First-principles data

According to rev-vdW-DF2, Ge4SSe2Te (space group Pm) (+1.5% uniaxial strain along [010]) (remark: doubtful) has an effective mass of electrons of 0.28 m₀.
According to r2SCAN, Cd4SeSTe2 (space group P2/m) (remark: doubtful: it includes the strain energy of another functional's geometry) has a formation enthalpy of -0.50 eV per atom.